DFT results

Task: estimate the r2SCAN+rVV10 result for Cs2Li2ThSe4 (C2/m, #12).
Answer: distance to the next valence band 0.21 eV

Q: What does DFT (r2SCAN) give for In5S5Cl (P21/m, #11)?
A: The distance to the next valence band is 0.23 eV.

Q: What does r2SCAN+rVV10 give for TlCdIBr2 (P21/m, #11)?
A: The distance to the next valence band is 0.16 eV.

Q: What does DFT (r2SCAN) give for CaAl2SiO6 (Cc, #9)?
A: The distance to the next valence band is 0.00 eV.

Task: estimate the DFT (r2SCAN) result for ZnHfF6 (Fm-3m, #225).
Answer: distance to the next valence band 0.00 eV

Q: What does r2SCAN+rVV10 give for LuHI2 (P63/mmc, #194)?
A: The distance to the next valence band is 0.29 eV.

Q: What does r2SCAN+rVV10 give for LiSrBr3 (C2/c, #15)?
A: The distance to the next valence band is 0.03 eV.

Task: estimate the r2SCAN+rVV10 result for C17H22O5S (P1, #1).
Answer: distance to the next valence band 0.18 eV

Task: estimate the r2SCAN+rVV10 result for C8H14CaN4O8S2 (P-1, #2).
Answer: distance to the next valence band 0.00 eV

Q: What does DFT (r2SCAN) give for Na3TlRh2O6 (C2/m)?
A: The distance to the next valence band is 0.02 eV.

Q: What does DFT (r2SCAN) give for β-cadmium monouranate?
A: The distance to the next valence band is 0.27 eV.

Task: estimate the r2SCAN+rVV10 result for Rb3Ru2Cl9 (P63/mmc, #194).
Answer: distance to the next valence band 0.00 eV